Simulation summary

BiCrS3 (space group P21/m)
functional: r2SCAN+rVV10
magnitude of the Cr spin magnetic moment with spin-orbit coupling: 2.83 μB
total spin moment M_spin with spin–orbit coupling (SOC): 2.99 μB per formula unit

PaICl (space group C2/m)
functional: r2SCAN+rVV10
magnitude of the Pa spin magnetic moment with spin-orbit coupling: 0.84 μB

trigonal Ce3IBr7 (space group No. 156)
functional: r2SCAN+rVV10
magnitude of the Ce spin magnetic moment with spin-orbit coupling: 1.26 μB
total spin moment M_spin with spin–orbit coupling (SOC): 3.96 μB per formula unit

orthorhombic Ti2IBrCl2 (space group No. 31)
functional: r2SCAN+U+rVV10
magnitude of the Ti spin magnetic moment with spin-orbit coupling: 1.55 μB

CaIrO3 (space group Pnma)
functional: r²SCAN
magnitude of the Ir spin magnetic moment with spin-orbit coupling: 0.00 μB
total spin moment M_spin with spin–orbit coupling (SOC): 0.00 μB per formula unit

rhombohedral Pu2TeCl2 (space group No. 166)
functional: r2SCAN+rVV10
magnitude of the Pu spin magnetic moment with spin-orbit coupling: 5.06 μB

tetragonal Na2PaBr6 (space group No. 136)
functional: r2SCAN+rVV10
magnitude of the Pa spin magnetic moment with spin-orbit coupling: 0.90 μB
total spin moment M_spin with spin–orbit coupling (SOC): 0.94 μB per formula unit

L10 FePt (space group No. 123)
functional: r²SCAN
magnitude of the Fe spin magnetic moment with spin-orbit coupling: 3.28 μB
magnitude of the Pt spin magnetic moment with spin-orbit coupling: 0.39 μB
total spin moment M_spin with spin–orbit coupling (SOC): 3.54 μB per formula unit

cubic ScHfCoIr (space group No. 216)
functional: r²SCAN
magnitude of the Co spin magnetic moment with spin-orbit coupling: 1.51 μB
magnitude of the Ir spin magnetic moment with spin-orbit coupling: 0.17 μB
total spin moment M_spin with spin–orbit coupling (SOC): 1.04 μB per formula unit